First-principles data

HSE gives Ti8Co5Ir3 in I4/mmm a net magnetic moment μ of 0.47 μ_B/atom.
HSE predicts that a Ba₄SSe₃(112̄0) slab in R3̄m (4.6 Å film) has a CBM depth below vacuum of 1.49 eV.
GGA-PBEsol predicts that a (112̄0) surface slab of AgZnGa (about 9 Å thick, with Li for the outermost Ag) has a work function φ of 3.73 eV.
GGA-PBEsol gives a MgRh₂In(110) slab in Fm3̄m (4.4 Å film) an E_surf of 1.67 J m⁻².
rVV10 gives a neutral vacancy on the sulfur sublattice (site 5 of 5) in Hf₂Sn₂S₅Se₃ in P3m1 (48-atom cell, from the pure elements) a formation energy E_f of 4.25 eV.
GGA-PBEsol gives a MnFe₄Al₃(110) slab in P4/mmm (6.0 Å film) a net magnetic moment μ of 0.82 μ_B/atom.
LDA gives Ti₆Rh₈NiPd in I4/mmm (remark: doubtful: it includes the strain energy of another functional's geometry) a formation enthalpy of -0.64 eV atom⁻¹.
r²SCAN+SOC gives a neutral vacancy on the tin sublattice in Rh₂PtSn in P4/mmm (32-atom cell) a D(E) averaged from about 0.4 eV below to about 0.4 eV above E_F of 0.875 states/eV per atom.
r²SCAN+rVV10 gives a substitutional phosphorus impurity at the sulfur site (next to 3 Sn) in Sn₃GeS₄Se₄ in P2/m (1 in 8) a calculated maximum gap around the Fermi energy of 0.206 eV and a calculated energy separation between the highest filled and lowest empty states of 0.000 eV.
N12 predicts that TiRh₈ in I4/mmm (remark: doubtful: it includes the strain energy of another functional's geometry) has a formation enthalpy of -0.25 eV atom⁻¹.
r²SCAN gives a substitutional iron impurity at the silicon site in Co₂HfSi₂ in I4/mmm (1 in 10) a substitution energy of 2.84 eV.
MS-PBEl gives W substituting for Pt (4-fold site) in Pt2Si in P31m (1 in 18) (remark: doubtful: it includes the strain energy of another functional's geometry) a substitution energy of 2.63 eV.
Stillinger-Weber (force field) predicts that HgZn₂S₂Te in Imm2 has a Voigt–Reuss–Hill shear modulus of 27.20 GPa, a polycrystalline Young's modulus (Hill) of 73.14 GPa, an isotropic Poisson ratio (VRH) of 0.345, a polycrystalline longitudinal sound velocity of 4.374 km s⁻¹, an aggregate shear-wave velocity V_S of 2.130 km s⁻¹ and a Debye characteristic temperature from elastic data of 246.5 K.
AM05 gives Mg₅Ag₄Cu in P4/mmm (remark: doubtful) a D(E) averaged from about 0.4 eV below to about 0.4 eV above E_F of 0.273 states/eV per atom.
HSE gives a sheet of PbSnSSe in Pm (2 layers) (remark: doubtful) a CBM depth below vacuum of 4.91 eV.
optB88-vdW predicts that a neutral vacancy on the selenium sublattice (3-fold site) in Ba₂Ag₂Se₃ in P1̄ (28-atom cell, from the pure elements) (remark: doubtful: it includes the strain energy of another functional's geometry) has a formation energy E_f of 3.11 eV.
r²SCAN predicts that an InAl₄P₃Sb₂(112̄0) slab in R3m (8.2 Å film) has an ionization energy of 5.33 eV.
GAM predicts that a substitutional aluminum impurity at the tantalum site in tantalum disulphide in R3̄m (1 in 8) (remark: doubtful: it includes the strain energy of another functional's geometry) has a substitution energy of 0.83 eV.
HSE06+D3 predicts that a two-dimensional crystal of LiO₂Cl in P4₂/ncm (2 layers) has a calculated lowest direct bandgap of 4.624 eV.
r²SCAN predicts that Mn substituting for Cr in NaCrSe2 in P-3m1 (1 in 9) has a lattice parameter a of 3.754 Å, a lattice parameter c of 6.845 Å, a ⟨d⟩ from the doped site to its 6 NNs of 2.611 Å and a change in average atomic volume of 0.388 %.
LAK predicts that a neutral S-on-Pb antisite (site 2 of 2) in Mg2Pb3S5 in C2/m (40-atom cell, from the pure elements) (remark: doubtful: it includes the strain energy of another functional's geometry) has a formation energy E_f of 2.17 eV.
r²SCAN gives Y substituting for La in LaTa2N4 in Cmcm (1 in 6) a lattice parameter a of 3.183 Å, a lattice parameter b of 10.29 Å, a lattice parameter c of 10.53 Å, a ⟨d⟩ from the doped site to its 6 NNs of 2.447 Å and a change in average atomic volume of -0.923 %.
r²SCAN+D3(BJ) predicts that a neutral hafnium self-interstitial in magnesium hafnate in R3̄ (40-atom cell) has a net magnetic moment of the simulation cell (spin only) of 2 μ_B.
HSE predicts that HgInPSe in R3m has a calculated band-gap energy of 0.59 eV.
r²SCAN predicts that the (110) surface of MgAgBi in F-43m (21.1 Å film) has a work function φ of 4.09 eV.
GGA-PBEsol gives H substituting for O in ZrGeO4 in I41/amd (1 in 24) a calculated maximum gap around the Fermi energy of 3.019 eV and a calculated energy separation between the highest filled and lowest empty states of 0.000 eV.
HSE predicts that IrBiS in Pca21 has a calculated maximum gap around the Fermi energy of 1.278 eV and a calculated energy separation between the highest filled and lowest empty states of 1.278 eV.
r²SCAN gives a substitutional arsenic impurity at the zinc site (site 1 of 2) in Zn₃Ta₂O₈ in C2/c (1 in 6) a lattice parameter a of 9.058 Å, a lattice parameter b of 8.573 Å, a lattice parameter c of 9.458 Å, a ⟨d⟩ from the doped site to its 4 NNs of 2.213 Å and a change in average atomic volume of 4.647 %.
GGA-PBEsol gives BaSr₂V₂O₈ in R3m a V/N of 14.6 Å3/atom.
HSE predicts that Rb₂CaZn₂S₄ in C2/m has a theoretical density of 3.405 g cm⁻³, an average nearest-neighbor distance ⟨d_NN⟩ of 2.617 Å, a lattice parameter a of 15.45 Å, a lattice parameter b of 4.015 Å, a lattice parameter c of 7.830 Å and a β (conventional cell) of 109.3 degrees.
HISS predicts that a Ti₂V₂GaS₈(110) slab in Imm2 (4.8 Å film) has a calculated band-gap energy of 1.78 eV.
vdW-DF3-opt1 gives Sc4Ru2PdGa in R-3m (remark: doubtful: it includes the strain energy of another functional's geometry) a formation enthalpy of -0.71 eV atom⁻¹.